Compound  System  Functional  Remark  Absolute IR intensity A per cell (E-field perpendicular to the surface) [km/mol]
otherwise H-saturated Si(110) surface  band of the rock of SiH2 bonded to Cl and Si (mixed with the motion of the slab's own bonds; one mode per cell) at the reacting site before the step SiH2Cl* → SiH* + HCl(g) (at two bonded surface atoms (Si-SiH2Cl and Si-H)), computational cell 1.3 nm² in area  r2SCAN+rVV10  not checked against measurements; this method's intensities are noisy on Si and Ge, and weak ones by twofold or more  0.0
amorphous SiO2 with 4.1 OH per nm²  band of the Si-O stretch of OH bonded to Si (mixed with the motion of the slab's own bonds; the higher in wavenumber of 2 such; one mode per cell) at the reacting site before the step O-H* + SiPh(OMe)3 → O-SiPh(OMe)2* + MeOH, 1.5 nm² cell  PBEsol  not checked against measurements; one small patch, and a learned potential made the glass  52
(0001)-oriented β-Si3N4 with 6.0 NH2 and 6.0 NH surface species per nm²  band of the antisymmetric Si-N stretch of NH bonded to two Si (one mode per cell) at the reacting site before the step N-H* + Hf(NMe2)4 → N-Hf(NMe2)3* + HNMe2, computational cell 1.5 nm² in area  PBEsol  not checked against measurements; less sure, as it couples to atoms that were held  2.0